Rb4AlIn2GaAs4O2 in P1 / DFT-PBEsol / mixing energy relative to Rb2InGaAs2O and Rb2AlInAs2O in the Cm structure: 0.733 meV per atom